Si(100)-(2×1) with coadsorbed NH₂ and H (one pair per dimer, all NH₂ along one edge of the dimer row), loss peak (mostly the symmetric N-H stretch of NH2 bonded to Si) in the infrared difference spectrum (after less before, reacting groups only, field normal to the surface, 20 cm-1 line width) of the step N-H* + SiMe3(NMe2) → N-SiMe3* + HNMe2, 1.2 nm² cell / r²SCAN+rVV10 (remark: the product may have lower forms) / harmonic wavenumber: 3478 cm-1
α-cristobalite SiO2(101) with 4.9 single silanols per nm², band of the bend of OH bonded to Si (the highest in wavenumber of 3 such; one mode per cell) at the reacting site after the step Mo(CO)6 → Mo(CO)5* + CO, 1.6 nm² cell / r²SCAN+rVV10 (remark: such values missed their lab check in r2SCAN+rVV10; the product may have lower forms) / harmonic wavenumber: 946 cm-1 / harmonic wavenumber with D in place of H: 686 cm-1